| compound | space group | theory | perceptual lightness L* | redness (a*) | b* coordinate in CIELAB colour space | C*_ab |
|---|---|---|---|---|---|---|
| Ag5Se | P-62m | r2SCAN meta-GGA | 75 | 0.00 | 2 | 2 |
| Zr-Pt-Zn compound Zr2Pt2Zn | P4/mbm | r2SCAN meta-GGA | 77 | -3 | 3 | 4 |
| ZrNbGeC | P-3m1 | r2SCAN meta-GGA | 76 | 0.00 | 0.00 | 0.00 |
| Ca3Au2Ga7 | R-3m | r2SCAN meta-GGA | 85 | -1 | 6 | 6 |
| barium iron aluminum oxide Ba3Fe2AlO9 | P-3m1 | r²SCAN+U | 50 | 5 | -8 | 10 |
| Y-Mg-Rh compound YMg3Rh | P21/m | r2SCAN meta-GGA | 82 | 0.00 | 6 | 6 |
| Y3Rh4B4C3 | I4/mmm | r2SCAN meta-GGA | 74 | 1 | 1 | 1 |
| iridium indium boride Ir3InB2 | Pmma | r2SCAN meta-GGA | 73 | 0.00 | 2 | 2 |
| yttrium platinum germanide YPt2Ge | Cmcm | r2SCAN meta-GGA | 74 | 1 | -1 | 1 |
| LaAgAl | P-62m | r2SCAN meta-GGA | 81 | -1 | 3 | 3 |
| Mg-Rh-In compound Mg2RhIn5 | Cmcm | r2SCAN meta-GGA | 89 | 0.00 | 2 | 2 |
| yttrium aluminum nitride Y6Al2N | Fm-3m | r2SCAN meta-GGA | 78 | 6 | 1 | 6 |
| NbIn | P21/m | r2SCAN meta-GGA | 77 | 0.00 | 1 | 1 |
| HfMoN2 | Pnma | r2SCAN meta-GGA | 72 | -2 | -3 | 3 |
| yttrium magnesium nitride Y3MgN | Pm-3m | r2SCAN meta-GGA | 73 | -2 | 0.00 | 2 |
| Ca-Zn-Ga compound CaZn10Ga2 | Fmmm | r2SCAN meta-GGA | 91 | -1 | 0.00 | 1 |
| Sc-Mg-Pd compound ScMg5Pd2 | Immm | r2SCAN meta-GGA | 83 | 4 | 0.00 | 4 |
| Mo-Ni-Cu compound MoNi4Cu2 | Cmmm | r2SCAN meta-GGA | 86 | -1 | 2 | 2 |
| La-Au-In compound LaAu2In2 | P4/nmm | r2SCAN meta-GGA | 77 | 6 | 10 | 11 |
| Y2RhGa8 | P4/mmm | r2SCAN meta-GGA | 83 | 0.00 | -1 | 1 |
| Sr-Ag-Al compound Sr3Ag7Al2 | R-3m | r2SCAN meta-GGA | 89 | 1 | 4 | 5 |
| Mg-Ni-In compound MgNi2In2 | P21/m | r2SCAN meta-GGA | 73 | -3 | -2 | 4 |
| HfTiMnRu | F-43m | r2SCAN meta-GGA | 77 | -1 | 0.00 | 1 |
| Sc4SiCBi | Cmcm | r2SCAN meta-GGA | 72 | -1 | 3 | 3 |